Computed values

tetragonal rutile SnO2, N_{O}–Zn_{Sn} complex, charge -2, spin 1/2, about C2v symmetry, nucleus: Sn with 5 O at 2.07 to 2.10 Å and 1 N at 2.08 Å, 2.08 Å from the atom with the most spin, mean of 2 alike by DD-PBE0 on HSE06 geometries (remark: the isotropic part lacks core polarization) => ¹¹⁹Sn isotropic hyperfine parameter 515 MHz, anisotropic ¹¹⁹Sn hyperfine coupling constant b (A∥ = a + 2b) 10.6 MHz